Q: What does PBE give for Ba2YGaTe5 (space group Cmc2_1, No. 36)?
A: The formation energy is -1.32 eV per atom.

Task: estimate the PBE result for CaFe3Ti4O12 (space group Im-3, No. 204).
Answer: computed least direct gap 0.36 eV

Task: estimate the r2SCAN result for SrNbN2 (space group P4/nmm).
Answer: formation energy -1.15 eV per atom

Task: estimate the r2SCAN result for Na4Co3O8 (space group P1).
Answer: volume 14.0 Å³ per atom